1. Hf<sub>2</sub>PtNiSi<sub>2</sub> (R3m): GGA-PBEsol calculated VBM–CBM gap 0.8 eV
2. cubic BaSi<sub>2</sub>, Be at the Si position, 6.25% Be: r²SCAN lattice parameter a 6.718 Å, mean distance between the dopant and its 3 nearest neighbours 2.359 Å, per-atom volume change ΔV/V<sub>0</sub> -0.964 %
3. (100) YPd<sub>2</sub>Au<sub>8</sub> surface (C2/m), 14.4 Å film: r²SCAN specific surface energy 1.2 J m⁻²
4. In7GaAsSb7 (P1), neutral In vacancy (site 5 of 7), 48-atom cell: PBEsol0 calculated E<sub>LUMO</sub> − E<sub>HOMO</sub> 0.000 eV
5. (11-20) In<sub>3</sub>Ga<sub>2</sub>PSb<sub>4</sub> surface (R3m), 8.8 Å film: HSEsol calculated minimum direct energy gap 1.289 eV
6. PtAsN (P2<sub>1</sub>3): TASK m<sub>e</sub>* 0.32 m_0
7. PbZnSe2 (P63mc), Bi substituting for Pb, 1 in 8: BEEF-vdW (remark: doubtful) substitution energy 1.0 eV
8. Ta<sub>2</sub>NbRh<sub>2</sub>Co<sub>7</sub> (P4mm), neutral Nb-site vacancy, 48-atom cell, from the pure elements: r²SCAN+rVV10 formation energy 4.3 eV
9. (010) Ag<sub>2</sub>V<sub>2</sub>TiS<sub>6</sub> surface (C2/m), 9.9 Å film: r²SCAN specific surface energy 0.4 J m⁻²
10. Ga<sub>4</sub>Al<sub>2</sub>N<sub>3</sub>P<sub>3</sub> (P2), Sn at the P position (next to 4 Ga), 1 in 6: PET-OMat-S+D3(BJ) (machine-learned potential) substitution energy 2.6 eV
11. Ca2N2I (C2/c), (010) surface, 6.1 Å film: r²SCAN ⟨d<sub>NN</sub>⟩ 2.097 Å, distance between the top and bottom atomic planes of the slab 5.065 Å, minimum distance between any two atoms 1.295 Å
12. Pd<sub>3</sub>In (Pm-3m), Sr at the In position, 1 in 8: r²SCAN substitution energy 0.5 eV
13. (110) Ag<sub>4</sub>Sn surface (I4/m), 13.8 Å film: MS-PBEl density of states N(E) averaged over approximately E<sub>F</sub> ± 0.2 eV 0.309 states/eV per atom
14. Ga2Al2P3As (P3m1), (11-20) surface, 3.9 Å film: r²SCAN+D4 E<sub>vac</sub> − E<sub>CBM</sub> 3.7 eV
15. (110) ordered HgSe<sub>0.5</sub>Te<sub>0.5</sub> surface (I-42d), 4.5 Å film: WC E<sub>vac</sub> − E<sub>CBM</sub> 3.7 eV
16. (110) AuAgIn surface (I4mm), 15.2 Å film: MVS work function φ 4.4 eV